Within r²SCAN+rVV10, a C atom (in a molecule with no bond to the surface; bonded to H and 2 C; one of 5 alike) of intact adsorbed PhSH on α-cristobalite SiO₂(101) with 4.9 Q³ silanols/nm² (adsorbed at a surface density of 0.61 × 10¹⁴ per cm²) is found to have a bond length d(C-H) of 1.08 Å, a lower end of the C–C bond-length range of 1.39 Å, a d_max(C–C) of 1.40 Å and a Δz above the uppermost heavy atom of the adsorbate-free surface of 1.4 Å.

Within r²SCAN+rVV10, a C atom (in C5H5N; bonded to H, C and N) of reacted pyridine (inserted into a surface Si-Si bond) on Si(100)-(2×1), with one F on each dimer atom (coverage 0.85 per nm²) (remark: other products may be lower) is found to have a bond length d(C-H) of 1.08 Å, a length of the C–C bond of 1.35 Å, a bond length d(C-N) of 1.39 Å and a Δz above the uppermost heavy atom of the adsorbate-free surface of 0.7 Å.

A C atom (bonded to 2 H and 2 F) of intact adsorbed CH2F2 on amorphous Al2O3 with 7.2 OH per nm² (coverage 0.90 per nm²) was studied in r²SCAN+rVV10 (remark: one small patch, and a learned potential made the glass; the surface is metastable, as it has a lower form), where its bond length d(C-H) equals 1.09 Å, its min. C-F bond distance equals 1.35 Å, its largest bonded C–F distance equals 1.41 Å and its Δz above the uppermost heavy atom of the adsorbate-free surface equals 0.9 Å.

Within r²SCAN+rVV10, a C atom (bonded to 3 H and C; one of 3 alike) of intact adsorbed NEt3 on bare Ru(0001) slab (adsorbed at a surface density of 0.99 × 10¹⁴ per cm²) is found to have a bond length d(C-H) of 1.09 Å, a length of the C–C bond of 1.52 Å and a Δz above the uppermost heavy atom of the adsorbate-free surface of 4.3 Å.